Simulation summary

Calculations on Li3PuTi2S6 (C2/m, monoclinic) with r2SCAN yield a Pu spin moment magnitude (with SOC) of 4.33 μ_B and a Ti spin moment magnitude (with SOC) of 0.84 μ_B.

Calculations on La8Au2In (C2/m, monoclinic) with r2SCAN yield a Drude plasma frequency of 2.00 eV, a Fermi velocity vF (rms) of 2.17 ×10⁵ m/s, a λ × ρ0 of 29.0 ×10⁻¹⁶ Ω m², a minimum plasma frequency of 1.72 eV, a maximum plasma frequency of 2.18 eV and a ρλ product along the best axis of 25.5 ×10⁻¹⁶ Ω m².

With HSE06, we obtain for TiH2Se2 (C2/m) a calculated Eg of 0.00 eV.

Calculations on CaPdGaGe2 (I-4m2, tetragonal) with r2SCAN yield a Drude plasma frequency of 4.50 eV, a Fermi velocity vF (rms) of 7.60 ×10⁵ m/s, a λ × ρ0 of 19.2 ×10⁻¹⁶ Ω m², a minimum plasma frequency of 4.01 eV, a maximum plasma frequency of 4.73 eV and a ρλ product along the best axis of 17.9 ×10⁻¹⁶ Ω m².